Computed values

Task: estimate the r²SCAN+D3(BJ) result for Cr substituting for Ga (site 1 of 2) in γ-GaSe (R3m) (1 in 14).
Answer: substitution energy 1.60 eV

Q: What does r²SCAN+rVV10 give for a tellurium-for-selenium substitution (TeSe) (site 2 of 3) in GaLa$_{3}$MnSe$_{7}$ (P6$_{3}$, No. 173) (1 in 28) (remark: not the ground state; doubtful: it includes the strain energy of another functional's geometry)?
A: The substitution energy is 0.86 eV.

Task: estimate the DFT (r2SCAN) result for a gold-for-cobalt substitution (AuCo) in Co$_{3}$Mo$_{2}$Rh$_{3}$ (P-6m2, No. 187) (1 in 9).
Answer: substitution energy 0.46 eV

Q: What does hybrid DFT (HSE06) give for Ag substituting for Zn (site 1 of 5) in IrZn15 (P-6m2) (1 in 45)?
A: The substitution energy is -0.09 eV.

Task: estimate the MACE-MPA-0+D3(BJ) (machine-learned potential) result for a lead-for-aluminum substitution (PbAl) (3-fold site) in Al$_{3}$C$_{3}$Y (P6$_{3}$/mmc, No. 194) (1 in 18).
Answer: substitution energy 4.88 eV

Q: What does DFT-PBEsol give for I substituting for Te in AgBiTe2 (R-3m) (1 in 14)?
A: The substitution energy is -0.19 eV.

Q: What does DFT-PBEsol give for a lanthanum-for-yttrium substitution (LaY) in MgNi$_{9}$Y$_{2}$ (C2/m, No. 12) (1 in 6)?
A: The substitution energy is 0.49 eV.

Task: estimate the hybrid DFT (HSE06) result for an indium-for-lead substitution (InPb) (site 1 of 2) in IrNaO$_{6}$Pb$_{2}$ (R3, No. 146) (1 in 6) (remark: doubtful: it includes the strain energy of another functional's geometry).
Answer: substitution energy -1.44 eV

Q: What does SevenNet-0 (machine-learned potential) give for Sb substituting for Se in CuGePSe (R3m) (1 in 13)?
A: The substitution energy is 0.98 eV.

Task: estimate the DFT (r2SCAN) result for a magnesium-for-zinc substitution (MgZn) (next to 4 Ir and 6 Zn) in Ir$_{5}$SrZn$_{7}$ (C2, No. 5) (1 in 14).
Answer: substitution energy 0.15 eV

Q: What does hybrid DFT (HSE06) give for Ga substituting for Al (next to 2 P and 2 Sb) in Al3PAsSb (C2221) (1 in 12) (remark: doubtful: it includes the strain energy of another functional's geometry)?
A: The substitution energy is 0.27 eV.

Q: What does mBEEF give for a vanadium-for-tellurium substitution in O$_{3}$Te (P6$_{3}$22, No. 182) (1 in 12) (remark: doubtful: it includes the strain energy of another functional's geometry)?
A: The substitution energy is -2.82 eV.

Q: What does optPBE-vdW give for a zinc-for-aluminum substitution (ZnAl) (next to 3 P and 1 Sb) in ordered Ga$_{0.75}$Al$_{0.25}$P$_{0.75}$Sb$_{0.25}$ (P3m1, No. 156) (1 in 6) (remark: doubtful: it includes the strain energy of another functional's geometry)?
A: The substitution energy is 0.32 eV.

Task: estimate the DFT-PBEsol result for I substituting for Te (next to 4 Zn) in Mg2Zn4Se3Te3 (Cm) (1 in 9) (remark: doubtful).
Answer: substitution energy 0.90 eV

Q: What does MACE-MPA-0+D3(BJ) (machine-learned potential) give for Ag substituting for Ta in M'-YTaO4 (P2/c) (1 in 4)?
A: The substitution energy is 13.24 eV.

Q: What does DFT-PBEsol give for an aluminum-for-mercury substitution (AlHg) (4-fold site) in Cs$_{5}$Hg$_{19}$ (I4/m, No. 87) (1 in 19)?
A: The substitution energy is 0.81 eV.